Computed values

According to r2SCAN, interstitial O near the interface of amorphous Al2O3 on amorphous InGaZnO4 (3.0 Å into the amorphous InGaZnO4 from interface 2, bonded to 1 In + 1 O + 1 Zn at charge 0, bonded to 1 Al + 2 In + 1 Zn at charge -2) (remark: one site in one model; shallow levels aren't counted; includes a wider rearrangement of the stack; its depth differs with its charge) has a thermodynamically stable charge state with EF at the valence band maximum of amorphous InGaZnO4 of 0.00 e and a stable charge state with the Fermi level at the conduction band minimum of a-InGaZnO4 of -2 e.
According to HSE06, an O vacancy with 2 Al in place of 2 Hf beside it near the interface of amorphous HfO2 on amorphous InGaZnO4 (0.0 Å into the amorphous HfO2 from interface 1) (remark: one site in one model; shallow levels aren't counted; the defect moves or rebonds away from this site; includes a wider rearrangement of the stack) has a thermodynamically stable charge state with EF at the valence band maximum of amorphous InGaZnO4 of 2 e and a stable charge state with the Fermi level at the conduction band minimum of a-InGaZnO4 of 0.00 e.
At the HISS level, O interstitial near the amorphous SiO2/amorphous InGaZnO4 interface (5.7 Å into the amorphous InGaZnO4 from interface 1, bonded to 1 In + 1 O + 1 Zn at charge +2, bonded to 2 Ga + 1 In + 1 Zn at charge -2) (remark: one site in one model; shallow levels aren't counted; includes a wider rearrangement of the stack; the defect moves or rebonds away from this site; its depth differs with its charge) shows a thermodynamically stable charge state with EF at the valence band maximum of amorphous InGaZnO4 of 2 e and a stable charge state with the Fermi level at the conduction band minimum of a-InGaZnO4 of -2 e.